Calculated properties

Compound; Theory; Remark; Adsorption energy (in its physisorption well, negative if bound) [eV]
one N2 molecule on free-standing monolayer h-BN with a triangular nine-atom hole (six B and three N) whose 9 rim atoms each carry one H; HSE06-D3(BJ) on r2SCAN+rVV10 geometries; r2SCAN+rVV10 missed its lab check on the few such cases measured; -0.151